At the RPBE level, the (100) surface of YCoGaGe2 (I4mm) shows an E_a(H2(g) dissociative adsorption, RPBE) of 0.18 eV, a RPBE activation energy for H2* dissociation of 0.03 eV, a RPBE molecular adsorption energy of H2 of -0.39 eV and a RPBE dissociative adsorption energy of H2 (adjacent fragments) of -0.48 eV. According to RPBE, an AuPtZr(001) slab (Cmcm) has an E_a(H2(g) dissociative adsorption, RPBE) of 0.55 eV, a RPBE energy of the H2 dissociation transition state relative to the gas-phase molecule and clean surface of 0.55 eV and a RPBE dissociative adsorption energy of H2 (adjacent fragments) of -0.12 eV. According to RPBE, a CoCuGa3(11-20) slab (P-3m1) has an E_a(H2(g) dissociative adsorption, RPBE) of 0.21 eV, a RPBE activation energy for H2* dissociation of 0.06 eV, a RPBE molecular adsorption energy of H2 of -0.21 eV and a RPBE dissociative adsorption energy of H2 (adjacent fragments) of -0.33 eV. According to RPBE, the (11-20) surface of AcPtGa (P-62m) has an E_a(H2(g) dissociative adsorption, RPBE) of 0.28 eV, a RPBE energy of the H2 dissociation transition state relative to the gas-phase molecule and clean surface of 0.28 eV and a RPBE dissociative adsorption energy of H2 (adjacent fragments) of -0.24 eV.